| Formula | System | Method | Remark | Result |
|---|---|---|---|---|
| amorphous InGaZnO₄ cooled from the melt at 3 K/ps | O atom (bonded to 2 In and 1 Zn; 2.85 Å from the defect) at interstitial H (charge -1; as a hydroxyl; nearest metals In at 2.5 Å, In at 2.5 Å, In at 2.7 Å, Zn at 2.8 Å and Zn at 2.8 Å) | r2SCAN | such values missed their lab check; a learned potential made the glass; it may ionize in a larger cell; metals trap two of the electrons, and in HSE06 such forms are almost never as stable as charge +1; includes a lasting rearrangement of the glass | quadrupole coupling C_Q of ¹⁷O 4.73 MHz; field-gradient asymmetry η 0.46 |
| amorphous oxide of In and Zn in the atomic ratio 1:5 | O atom (bonded to 4 Zn; 3.64 Å from the defect) at interstitial H (charge -1; as H on metal; nearest metals Zn at 1.6 Å, Zn at 1.9 Å, Zn at 2.4 Å, Zn at 2.4 Å and Zn at 2.9 Å) | HSE06 on r2SCAN geometries | such values missed their lab check; a learned potential made the glass; usually not the lowest form at this charge | quadrupole coupling C_Q of ¹⁷O 3.41 MHz |